{"formula": "fluorinated (-111) face of monoclinic-phase HfO2 carrying 18.3 fluorine atoms per square nanometer", "case": "Si atom (bonded to H and 3 N) of intact adsorbed SiH(NMe2)3, adsorbed at an areal density of 0.76/nm²", "xc": "HSE06 ΔSCF on r2SCAN+rVV10 geometries", "remark": "its lab check passed, but had no case like this; the surface is metastable, as it has a lower form; a bond of the surface opens", "core-level Si 2p3/2 binding energy (from the vacuum level of the adsorbate-free surface, calibrated to one measured line) [eV]": 109.30}
{"formula": "clean Si(111)(2×2), adatom–rest-atom model", "case": "surface Si atom (bonded to 4 Si; 1.9 Å below the adsorbate-free surface's top heavy atom; one of 2 alike) beside reacted AlMe3 (split into C2H6Al (on Si) and CH3 (on Si)), adsorbed at an areal density of 0.65/nm²", "xc": "HSE06 ΔSCF on r2SCAN+rVV10 geometries", "remark": "its lab check passed, but had no case like this; the real surface's full reconstruction is left out; other products may be lower", "core-level Si 2p3/2 binding energy (from the vacuum level of the adsorbate-free surface, calibrated to one measured line) [eV]": 104.09, "core-level Si 2p3/2 binding-energy shift (relative to the substrate's own line) [eV]": -0.02}